With SG4, we obtain for a Cd(Mg) center in Y₃Mg₂Ca (P4/mmm) (sublattice concentration 1/8) (remark: doubtful: it includes the strain energy of another functional's geometry) a substitutional energy of -0.49 eV. Calculations on a Si(In) center (4-fold site) in In₃O₄ (I4₁/amd) (sublattice concentration 1/12) with PET-MAD-S 1.6 (machine-learned potential) yield a substitutional energy of -0.82 eV. Calculations on a Cu(Ni) center in Al₉Ni₂Sr (P6/mmm) (sublattice concentration 1/12) with hybrid DFT (HSE06) yield a substitutional energy of 1.86 eV. With r²SCAN+SOC, we obtain for a Ta(Zr) center in Ir₂Zr (I4₁/amd) (sublattice concentration 1/8) (remark: doubtful: it includes the strain energy of another functional's geometry) a substitutional energy of 0.26 eV.